r²SCAN+rVV10 run on Ir3La2Ru in P-3m1, (01-12) slab finished: surface energy = 2.0 J m⁻²
r2SCAN run on BiO3Y3 in C2/m, (20-1) slab finished: surface energy = 1.0 J m⁻²
r2SCAN run on LiBa2InTe3 in Cmce, (010) surface (remark: perhaps lowered by a distortion) finished: surface energy = 0.2 J m⁻²
r2SCAN run on CoH2Zr in Cmcm finished: density = 6.55 g cm⁻³, decomposition energy (negative if stable) = 57 meV per atom, cohesive energy per atom = 4.18 eV/atom, electronic density of states at the Fermi level N(E_F) = 0.21 per eV per atom